Computed values

## ScTiFe2 (#123)
optB86b-vdW results
DOS within ~0.2 eV of EF: 0.937 states/eV per atom
mean Fermi speed: 2.960 10⁵ m/s
near-EF spin polarization: -16.57 %
max. atomic spin moment ms: 0.127 Bohr magnetons

## Cs2PbCl4 (#12)
PET-OMat-S (machine-learned potential) results
mean atomic volume: 37.4 A^3/atom

## Ca2CuO3 (#71)
DFT (PBEsol) results
formation energy: -2.28 eV atom⁻¹

## CaAuAs (#187)
DFT (PBEsol) results
DOS within ~0.2 eV of EF: 0.298 states/eV per atom
mean Fermi speed: 4.606 10⁵ m/s
G_Hill: 27.66 GPa
aggregate Young's modulus Y (VRH): 73.10 GPa
elastic stiffness constant C11: 153.8 GPa
elastic stiffness constant C12: 97.37 GPa

## K3NbSe2Te2 (#42)
r2SCAN+rVV10+SOC results
me*: 1.00 m_0

## TaSi2 (Pnma)
DFT-LDA results
formation energy: -0.45 eV atom⁻¹
measured: TaSi2 (P6222): formation enthalpy -27.9 kcal/mol (298 K)

## NiPtAuZn (#123), spins ferromagnetic
DFT-LDA results
calculated band gap Eg: 0.00 eV

## Pd2CuSn4 (#166)
HSE06 hybrid DFT results
mean atomic volume: 20.8 A^3/atom

## TaCo5 (#189), on the lattice of TaCu5
r2SCAN meta-GGA results
mean distance to the closest neighbouring atom: 2.543 Å
mean Co-site bond distance (CN = 12): 2.610 Å

## ZrTa3Al2 (#42)
PET-OMAD-S (machine-learned potential) results
remark: without LO-TO splitting
highest-frequency Γ mode without LO–TO splitting: 438 cm⁻¹

## CuAgIrBr6 (#146), +1.2% biaxial strain in the (0001) plane
r2SCAN+D3(BJ) results
mean atomic volume: 25.4 A^3/atom

## CdZnS2 (#156)
DFT (PBEsol) results
mean atomic volume: 21.9 A^3/atom

## V8Zn (#139)
DFT (PBEsol) results
remark: doubtful: the average over energy may be far from the value at the Fermi level itself, and can even change the other way
DOS within ~0.2 eV of EF: 1.216 states/eV per atom

## PbGeSi (P-3m1)
DFT (PBEsol) results
remark: doubtful
DOS within ~0.2 eV of EF: 0.515 states/eV per atom

## Co2AlSn2 (#164)
HSE06 hybrid DFT results
DOS within ~0.2 eV of EF: 0.245 states/eV per atom

## Co5Al6 (#71), +1.6% uniaxial strain along [100]
PET-OMat-S (machine-learned potential) results
energy relative to the unstrained structure: 2.661 meV atom⁻¹
tension-positive uniaxial stress: 4.209 GPa